Simulation summary

compound & space group & system & functional & result \\
\hline
InZr$_4$N$_3$ & No. 194 & F interstitial & r²SCAN & binding energy of an extra fluorine atom to the host lattice 2.59 eV; ΔV on adding one F atom 8.1 Å3; ΔM$_{tot}$ of the cell on adding one F atom 0.00 μB \\
(102) Li$_5$GaGe$_2$O$_8$ surface & No. 4 & - & r²SCAN & surface formation energy 0.85 J/m2 \\
Ag$_{12}$Zn$_{11}$In$_{12}$WSe$_{36}$ & No. 8 & - & r²SCAN+rVV10 & G-modulus 16 GPa; Young's modulus of elasticity 44 GPa \\
La2Pd3In4 & Pnma & - & r²SCAN & B$_0$ 85 GPa \\
Ti$_3$Cr$_2$Ge$_3$ & No. 193 & - & r²SCAN & enthalpy of formation -0.47 eV/atom \\
Li$_2$OsO$_4$ & No. 2 & - & HSE & theoretical band gap 1.89 eV \\
NbGaSi & No. 63 & - & r²SCAN+rVV10 & cell volume per atom 15.3 Å3/atom \\
CaMn(CO$_3$)$_2$ & No. 148 & - & r²SCAN+rVV10 & net magnetization 0.00 μB/atom \\
Ca$_7$Mg$_4$PtO$_{12}$ & No. 156 & - & PBE0 & net magnetization 0.00 μB/atom \\
(110) BaReN$_3$ surface & No. 15 & - & r²SCAN & surface formation energy 0.46 J/m2 \\
Zr$_4$NbC$_5$ & No. 139 & neutral C vacancy defect, C-rich & r²SCAN & energy of formation 0.05 eV \\
CaYO$_2$(O$_2$) & No. 8 & - & HSE & theoretical minimum direct band gap 2.30 eV \\